Calculated properties

| formula | space group | method | remark | E_mix (ref. Ta2SnO6 and Nb2SnO6, both C2/m) [meV atom⁻¹] |
|---|---|---|---|---|
| monoclinic TaNbSnO6 | Cm, #8 | SevenNet-l3i5 (machine-learned potential) | doubtful: the cell and its end members may not have kept one structure | -1.645 |